{"formula": "InGaZnO4 (IGZO)", "sg": "P2/m, no. 10", "case": "vacancy–W complex (VGa–WIn), Ga/Zn row ordering, q = -1, S = 1/2, In site (6 × O, mean distance 2.19 Å), ~C1 symmetry", "xc": "r2SCAN on HSE06 geometries", "remark": "sensitive to the k-mesh", "combined contribution of all gallium atoms to the net spin magnetisation [electrons]": 0.01, "combined contribution of all indium atoms to the net spin magnetisation [electrons]": 0.04, "combined contribution of all oxygen atoms to the net spin magnetisation [electrons]": 0.20, "combined contribution of all tungsten atoms to the net spin magnetisation [electrons]": 0.75, "combined contribution of all zinc atoms to the net spin magnetisation [electrons]": 0.01}
{"formula": "β-Ga2O3", "sg": "C2/m", "case": "Ir on Ga's site, charge +1, spin 1/2, on the Ga site with 6 O at a mean 2.00 Å, about Cs symmetry", "xc": "DD-PBE0 on HSE06 geometries", "combined contribution of all gallium atoms to the net spin magnetisation [electrons]": 0.01, "combined contribution of all iridium atoms to the net spin magnetisation [electrons]": 0.72, "combined contribution of all oxygen atoms to the net spin magnetisation [electrons]": 0.27}
{"formula": "MgO (magnesia)", "sg": "Fm-3m, no. 225", "case": "substitutional Ga impurity at the Mg site (GaMg), charge: 0 e, spin state: S = 1/2, approximate point group: m-3m (Oh)", "xc": "PBEsol on HSE06 geometries", "remark": "this charge is never the stable one", "combined contribution of all gallium atoms to the net spin magnetisation [electrons]": 0.31, "combined contribution of all magnesium atoms to the net spin magnetisation [electrons]": 0.17, "combined contribution of all oxygen atoms to the net spin magnetisation [electrons]": 0.53}
{"formula": "ordered Hf0.5Zr0.5O2", "sg": "Pc, no. 7", "case": "N–Ga complex (NO–GaHf), ferroelectric orthorhombic phase with alternating (001) planes of Hf and Zr, q = +1, S = 1/2, at the O site neighboring 2 Hf and 1 Zr at 2.11 Å on average, near-C1 symmetry", "xc": "PBEsol on HSE06 geometries", "combined contribution of all gallium atoms to the net spin magnetisation [electrons]": 0.00, "combined contribution of all hafnium atoms to the net spin magnetisation [electrons]": 0.01, "combined contribution of all nitrogen atoms to the net spin magnetisation [electrons]": 0.73, "combined contribution of all oxygen atoms to the net spin magnetisation [electrons]": 0.26, "combined contribution of all zirconium atoms to the net spin magnetisation [electrons]": 0.01}
{"formula": "wurtzite gallium(III) nitride", "sg": "P63mc, no. 186", "case": "Sc–Li complex (ScGa–LiGa), charge state 0, S = 1, approximately Cs symmetry", "xc": "DD-PBE0 on HSE06 geometries", "combined contribution of all gallium atoms to the net spin magnetisation [electrons]": -0.03, "combined contribution of all lithium atoms to the net spin magnetisation [electrons]": 0.06, "combined contribution of all nitrogen atoms to the net spin magnetisation [electrons]": 1.97, "combined contribution of all scandium atoms to the net spin magnetisation [electrons]": 0.01}